Simulation summary

* amorphous As2Se3, reaction Se-Se + H2O → Se-OH + H-Se of one molecule with one Se-Se bond, at one 2.37 Å bond picked as typical, with the attacked Se bonded to 1 Se and 1 As, and the leaving Se to 1 Se and 1 As at an angle of 101° to the bond, in the product: r2SCAN+rVV10 (remark: a learned potential made the glass) q_Bader(attacked Se) 0.30 e, net atomic charge of the leaving Se from Bader analysis -0.12 e, Bader charge of the oxygen from the molecule -1.09 e, atoms-in-molecules (AIM) net charge of the transferred hydrogen -0.04 e
* amorphous GeSe2, reaction Se-Se + H2 → Se-H + H-Se of one molecule with one Se-Se bond, at one 2.31 Å bond picked for a low transition state and for a low product, with the attacked Se bonded to 1 Se and 1 Ge, and the leaving Se to 1 Se and 1 Ge at an angle of 100° to the bond, at the transition state: r2SCAN+rVV10 (remark: a learned potential made the glass; other bonds change too; the highest of 2 saddles; a higher saddle may lie on the way) q_Bader(attacked Se) -0.31 e, net atomic charge of the leaving Se from Bader analysis -0.44 e, Bader charge on the attacking H atom of the molecule -0.10 e, atoms-in-molecules (AIM) net charge of the transferred hydrogen 0.08 e